DFT results

Q: What does DFT (r2SCAN) give for ScPb2 [#11]?
A: The average DOS within approximately ±0.4 eV of the Fermi level is 0.575 states/eV per atom, the Voigt–Reuss–Hill shear modulus is 26.21 GPa, the VRH-averaged elastic modulus E is 68.38 GPa, the isotropic Poisson ratio (VRH) is 0.304, the polycrystalline P-wave velocity is 3.094 km s⁻¹ and the speed of sound (shear waves, polycrystal) is 1.641 km s⁻¹.

Q: What does DFT (r2SCAN) give for LaY2Cu2Al7 [#12]?
A: The average DOS within approximately ±0.4 eV of the Fermi level is 0.377 states/eV per atom.

Task: estimate the hybrid DFT (HSE06) result for Al_Ga (4-fold site) in SrRh2Ga2 [#67] (substituted fraction x = 1/12).
Answer: average DOS within approximately ±0.4 eV of the Fermi level 0.319 states/eV per atom

Task: estimate the DFT-PBEsol result for neutral Mo_Ta (site 1 of 3) in Ta3MoC2 [#156] (simulation box of 24 atoms).
Answer: average DOS within approximately ±0.4 eV of the Fermi level 0.364 states/eV per atom